Within HSE, SrPd2In (P6_3/mmc) is found to have a calculated E_g of 0.0 eV. Within MS-B86bl, Be3Cd5S8 (R3m) is found to have a conduction-band effective mass of 0.23 mₑ. Within PET-OMAD-S (machine-learned potential), CuInTe2 (I-42d) (-0.5% isotropic strain within the (110) plane) (remark: without LO-TO splitting) is found to have a highest phonon wavenumber at q = 0 (without LO–TO splitting) of 184 cm-1. Within rVV10, W2TiMoTe8 (P-6m2) (under uniaxial strain of -1.5% in the [11-20] direction) is found to have a near-Fermi-level density of states (DOS, window half-width ≈ 0.4 eV) of 0.340 states/eV per atom, a strain energy per atom of 1.553 meV/atom and a uniaxial normal stress (compression negative) of -1.270 GPa.